Computed values

Mg3MoO6 (R-3) | r²SCAN | mass density 4.07 g/cm3 | formation energy with respect to competing phases 61 meV/atom | E_coh 5.40 eV atom⁻¹